Computed values

| Compound | Symmetry | Case | Theory | Remark | Result |
|---|---|---|---|---|---|
| ZnKHTe | P6₃mc | - | r2SCAN | - | clamped-ion permittivity ε∞ computed with the r2SCAN functional 4.93 |
| Zr3TaN4 | R-3m | (01-15) surface | r2SCAN | - | workfunction 2.8 eV |
| SrMo₂O₁₂As₂(010) surface | P2₁/c | - | r2SCAN | - | surface energy per unit area 0.4 J m⁻² |
| Ru₃CsO₆(001) surface | P2₁/m | slab: large | RPBE | relaxed again to a b axis 7% longer than its try's | RPBE Ead(CO) -0.25 eV |